At the PBEsol level, Mn2Co2AlIn3 (Fmmm) (remark: doubtful: it includes the strain energy of another functional's geometry) shows an alloy formation enthalpy from the P4/mmm parent compounds MnCoAl2 and MnCoIn2 of 73.47 meV per atom.